{"compound": "La2NI3", "space_group": "C2/m", "method": "r2SCAN+rVV10 shifted to the HSE06 gap", "RI (long-wavelength limit)": 2.26, "high-frequency dielectric constant": 5.10, "n at 589 nm": 2.39, "optical birefringence (λ → ∞)": 0.075, "589 nm birefringence": 0.079, "direct absorption onset at α = 1 μm⁻¹ [eV]": 2.49}
{"compound": "BaCaZr2O6", "space_group": "No. 65", "method": "r2SCAN shifted to the HSE06 gap", "RI (long-wavelength limit)": 2.01, "high-frequency dielectric constant": 4.06, "n at 589 nm": 2.05, "optical birefringence (λ → ∞)": 0.021, "589 nm birefringence": 0.022, "Abbe no.": 36}